Computed values

With RPBE//rev-vdW-DF2, we obtain for the reaction 7/2 [Al(N(CH3)2)3]2(g) + ZrBr4(g) → ZrAl3(s) + 4 Al(N(CH3)2)2Br(g) + 13 CH3NCH2(g) + 13/2 H2(g) (remark: this method missed its lab check, putting depositions too far uphill) a ΔE_elec of reaction of 17.35 eV, a Gibbs free energy change at 200 °C for gaseous reactants and products each at 1 bar of 0.18 eV, a Gibbs free energy change at 300 °C for gaseous reactants and products each at 1 bar of -2.87 eV and a Gibbs free energy change at 400 °C for gaseous reactants and products each at 1 bar of -5.94 eV.

Calculations on the reaction Si-Si + CH3OH → Si-OCH3 + H-Si of one molecule with one Si-Si bond in hydrogenated amorphous SiC with 42 atomic percent hydrogen (simulated as Si40C44H60) (at one 2.47 Å bond picked as typical, with the attacked Si bonded to 3 C and 1 Si, and the leaving Si to 3 C and 1 Si at angles of 101°, 110° and 119° to the bond, before the molecule comes) with r2SCAN+rVV10 (remark: the glass is a bond-switching model) yield a Bader charge on the attacked Si atom of 2.02 e and a q_Bader(leaving Si) of 1.96 e.

Calculations on the Al impurity on the (111) surface of Co (cobalt metal) (space group Fm-3m) (unreconstructed, with the B step (close-packed, with a triangular microfacet), on the vicinal (332) surface with terraces 11.3 Å wide, one Al per 7.3 Å of step, with Al in place of a step-edge Co atom) with PBEsol yield a height h above the ideal (unrelaxed) step edge of 0.05 angstrom, a lateral distance from the unrelaxed step edge (positive towards the lower terrace) of 0.04 angstrom and a closest Al-Co contact of 2.48 angstrom.

Calculations on the band of the O-H stretch of weakly hydrogen-bonded OH bonded to two Zn (one mode per cell) at the reacting site after the step O-H* + O-MoO2Cl* → (O)2MoO2* + HCl (earlier: MoO2Cl2 binds at O-H and loses Cl as HCl) on amorphous InGaZnO4 with a surface OH density of 6.9 nm⁻² (1.2 nm² cell) with PBEsol (remark: one small patch, and a learned potential made the glass; the product may have lower forms) yield an average interatomic distance in the bonds that stretch of 0.975 angstrom.

With rev-vdW-DF2, we obtain for an ordered monolayer of the phosphonic acid C11H25O3P (R-PO(OH)2 → RPO3H* + H*, R = undecyl, H* on a surface anion) on unfunctionalized AlN(10-10) (2.59 molecules per nm², 2 per cell) (remark: not checked against measurements; protons moved, so the layer isn't quite the equation's product) a reaction energy per molecule relative to the uncoated surface and gas-phase molecules (negative = favorable) of -7.11 eV and a monolayer formation energy per unit area from the uncoated surface and the gas (negative if favourable) of -18.4 eV/nm².

Calculations on the H interstitial paired with a Ba dopant on a Hf site in baddeleyite-type hafnium(IV) oxide (charge -3, on the O site with 3 Hf at 2.04 to 2.14 Å, atom: Hf with 7 O at 1.96 to 2.33 Å and 1 H at 2.03 Å, 2.0 Å from the defect) with HSE06 ΔSCF on r2SCAN geometries (remark: such values missed their lab check, which had only other elements; the frozen core may make Hf's shifts 10 to 20% too large) yield a Hf 4f core-level shift (CLS) referenced to the ideal bulk crystal of -1.08 eV.

With ωB97M-V//ωB97X-D3(BJ), we obtain for the insertion reaction BBr3 + SiF2 → BBr2SiBrF2 in the gas phase a reaction enthalpy ΔH_r (298 K) of -134.8 kJ mol⁻¹, a Gibbs free energy change for the reaction at 100 °C and 1 bar of -76.8 kJ mol⁻¹, a Gibbs free energy change for the reaction at 200 °C and 1 bar of -60.3 kJ mol⁻¹, a Gibbs free energy change for the reaction at 300 °C and 1 bar of -43.9 kJ mol⁻¹ and a Gibbs free energy change for the reaction at 400 °C and 1 bar of -27.5 kJ mol⁻¹.

With DLPNO-CCSD(T)/CBS//B3LYP-D4 plus ωB97M-V/SMD solvation, we obtain for the aqueous-phase hydrolysis of the Si-O linkage by water in the SiF3-OSiH3 cluster representing SiO2 (1 further explicit water, in pure water, associative path) (remark: this method missed its lab check; no saddle was found, so a constrained structure stands in for it) a G_rel of the 1st TS (forming Si–O bond, 25 °C, zero at separated reactants) of 22.5 kJ mol⁻¹.

Calculations on gaseous TaI4 (name: tantalum tetraiodide) with G0W0@ωB97X-D3(BJ)//ωB97X-D3(BJ) (remark: not checked against measurements) yield an IE of occupied level 1, numbered from the top with degenerate levels merged of 6.8 eV, an IE of occupied level 2, numbered from the top with degenerate levels merged of 9.7 eV, an IE of occupied level 3, numbered from the top with degenerate levels merged of 10.7 eV, an IE of occupied level 4, numbered from the top with degenerate levels merged of 11.2 eV, an IE of occupied level 5, numbered from the top with degenerate levels merged of 11.3 eV and an IE of occupied level 6, numbered from the top with degenerate levels merged of 11.5 eV.

Calculations on a free-standing (100) slab, 0.18 nm thick, of Mo3Si (trimolybdenum silicide) (space group Pm-3n) (1 atomic layer, both faces Mo/Si-terminated, 300 K, current along the more conductive in-plane <100> axis) with PBEsol on rescaled r2SCAN geometries (remark: not checked against measurements; partly reconstructed from the ideal cut; functionals differ widely on its moments; very sensitive to the Fermi level) yield a width-normalized ballistic conductance of 1.22 G₀/nm, an area-specific ballistic conductance G_bal/A of 0.517 ×10¹⁵ S/m², a conductance per unit cross section relative to bulk in the ballistic limit of 0.637 and a ratio of electrical conductivity to that of the bulk for a common constant relaxation time of 0.586.

With LAK ΔSCF on r2SCAN geometries, we obtain for an O atom (neighbours Ga at 1.93 Å (which has 4 O), Ga at 1.99 Å (5 O), Zn at 2.06 Å (4 O), In at 2.29 Å (6 O); 2.32 Å from the defect) at an O vacancy with one H 6.8 Å away (charge +1; as H on metal; the missing O was bonded to 2 In, 1 Ga and 1 Zn; the metals nearest to the vacant site are Zn at 1.9 Å, In at 1.9 Å, Ga at 2.3 Å, In at 2.5 Å and In at 3.4 Å) in amorphous multicomponent oxide with In, Ga and Zn cations in a mole ratio of 3:2:1 (remark: not checked against measurements; a learned potential made the glass; includes a lasting rearrangement of the glass; without the cell's charged background, about 0.2 eV higher per unit of positive charge) an oxygen 1s core-level binding energy minus its mean value in the film without defects of 0.83 eV.

Calculations on a surface N atom (bonded to 2 Si, and to Al of the adsorbate; 0.3 Å below the adsorbate-free surface's top heavy atom) beside intact adsorbed AlMe2(OiPr) on bare β-Si3N4(0001) (coverage 0.67 per nm²) with r2SCAN+rVV10 (remark: the surface is metastable, as it has a lower form; at best metastable, as a reacted form is lower) yield a minimum N–Si bond length of 1.69 angstrom, a longest N–Si bond length of 1.71 angstrom and a length of the N-Al bond to the adsorbed species of 1.80 angstrom.

Calculations on a surface C atom (bonded to 3 C, and to C of the adsorbate; 0.1 Å above the adsorbate-free surface's top heavy atom; one of 3 alike) beside intact adsorbed acetylacetone (enol) on bare diamond(100) with an (2×1) reconstruction of symmetric dimers (coverage 0.99 per nm²) with r2SCAN on r2SCAN+rVV10 geometries (remark: at best metastable, as a reacted form is lower) yield a ground-state QTAIM charge of C of -0.03 e, a Bader atomic charge q(C) in the core-hole final state, hole charge counted of -0.91 e and a CLS_max − CLS_min for C 1s over like atoms (initial state) of 0.16 eV.

With r²SCAN, we obtain for defect complex of an oxygen vacancy and an added fluorine atom near the a-HfO2/a-SiO2 heterointerface (model 2) (0.3 Å into the amorphous HfO2 from interface 1) (remark: one site in one model; shallow levels aren't counted) a charge state stable throughout the band gap of amorphous HfO2 of 1 e.

Calculations on the H interstitial paired with a N dopant on a C site in 4H-carborundum (in its lowest form at each charge) with HSE06 (remark: the pair may not be bound; not checked against measurements) yield an ε(0/+2) − E_v of 1.18 eV, a pressure derivative of the (+2/0) level position above the valence-band maximum of 0 meV/GPa and a linear pressure coefficient of E_CBM − ε(+2/0) of 2 meV/GPa.

Calculations on an O atom (bonded to 2 Ga and 1 Zn; 2.97 Å from the defect) at interstitial H (charge -1; as H on metal; nearest metals Zn at 1.6 Å, Zn at 1.7 Å, Ga at 2.8 Å, Ga at 3.3 Å and Zn at 3.4 Å) in a-Ga-Zn-O (cation ratio Ga:Zn = 1:1) with r²SCAN (remark: such values missed their lab check; a learned potential made the glass; usually not the lowest form at this charge; includes a lasting rearrangement of the glass) yield a ¹⁷O C_Q of 5.79 MHz and an EFG asymmetry parameter η of 0.66.